Calculated properties

Formula	Symmetry	Method	Bulk modulus [GPa]
GeIn3O6	No. 148	DFT (r2SCAN)	160